According to SOGGA, C15 Co2Yb (remark: 4f moments left out) has an electronic DOS in a window of about ±0.2 eV centered on the Fermi energy of 1.468 states/eV per atom, a DOS spin polarization near EF of -56.42 % and a maximum atom-resolved spin moment of 0.972 Bohr magnetons.

At the DFT (PBEsol) level, ordered Ga0.8Al0.2P0.6As0.4 in R3m shows an atomic volume of 21 Å³/atom.

According to RPA@r2SCAN, RuTaTi2 in P4/mmm has an enthalpy of formation of -0.3 eV per atom.

According to r2SCAN+D3(BJ), ordered Ga0.625Al0.375Te0.125Se0.875 in P3m1 (biaxially strained by -0.75% in the (0001) plane) (remark: without LO-TO splitting) has a highest phonon wavenumber at q = 0 (without LO–TO splitting) of 462 cm^-1.